Computed values

* Mg5PdZn2 (space group Fmmm), Au_Pd defect, 1 out of 8: HSE03 electronic density of states near the Fermi level (within about 0.4 eV) 0.290 states/eV per atom
* ZrTiNb2Ge2 (space group Fmm2): BEEF-vdW electronic density of states near the Fermi level (within about 0.4 eV) 0.581 states/eV per atom
* Sc2MoGa5 (space group I4mm): LDA electronic density of states near the Fermi level (within about 0.4 eV) 0.441 states/eV per atom
* MnPd14Cu (space group P4/mmm), Cu_Pd (q = 0) defect (site 1 of 5), calculated in a cell of 32 atoms: PBEsol electronic density of states near the Fermi level (within about 0.4 eV) 1.292 states/eV per atom, electron spin polarization in an energy window around EF 5.13 %, total spin moment per cell 10.46 μB, largest local spin magnetic moment μ_spin 3.896 μB
* PdAuCu4Al6 (space group I4/mmm): PBEsol (remark: doubtful) electronic density of states near the Fermi level (within about 0.4 eV) 0.238 states/eV per atom
* ZrTe (space group P-6m2), P substituting for Te, 1 in 18: r2SCAN electronic density of states near the Fermi level (within about 0.4 eV) 0.292 states/eV per atom
* YCuSi (space group P4/nmm), V_Cu (q = 0) defect, calculated in a cell of 24 atoms: LDA electronic density of states near the Fermi level (within about 0.4 eV) 0.412 states/eV per atom
* Ta3B4 (space group Immm): PBEsol electronic density of states near the Fermi level (within about 0.4 eV) 0.270 states/eV per atom
* Ni2PbPtO6 (space group R3), Al_Pb defect, 1 out of 4: PBEsol electronic density of states near the Fermi level (within about 0.4 eV) 0.379 states/eV per atom, electron spin polarization in an energy window around EF -28.22 %, total spin moment per cell 1.055 μB, largest local spin magnetic moment μ_spin 1.310 μB
* CaCd3O4 (space group P4/mmm): r2SCAN electronic density of states near the Fermi level (within about 0.4 eV) 0.039 states/eV per atom
* Ru9Ir7 (space group P3m1), Au substituting for Ru (site 8 of 9), 11.1% Au: LDA electronic density of states near the Fermi level (within about 0.4 eV) 0.918 states/eV per atom
* Hf3Ta2Se10 (space group C2/m): optB88-vdW electronic density of states near the Fermi level (within about 0.4 eV) 0.308 states/eV per atom
* Cu2InMnSe4 (space group I-42m), Ti_Mn defect, 1 out of 4: r2SCAN electronic density of states near the Fermi level (within about 0.4 eV) 0.337 states/eV per atom, electron spin polarization in an energy window around EF 54.83 %, total spin moment per cell 13 μB, largest local spin magnetic moment μ_spin 4.296 μB
* Heusler ZrNi2In, Ti_Zr defect, 1 out of 8: mBEEF electronic density of states near the Fermi level (within about 0.4 eV) 0.703 states/eV per atom
* Mn5Al8 (space group R3m): optB88-vdW electronic density of states near the Fermi level (within about 0.4 eV) 0.695 states/eV per atom, electron spin polarization in an energy window around EF -9.26 %, largest local spin magnetic moment μ_spin 0.804 μB
* rutile vanadium dioxide (space group P42/mnm), Se_O defect, doped with 25% selenium: rev-vdW-DF2 electronic density of states near the Fermi level (within about 0.4 eV) 0.553 states/eV per atom, electron spin polarization in an energy window around EF 71.90 %, total spin moment per cell 2 μB, largest local spin magnetic moment μ_spin 1.154 μB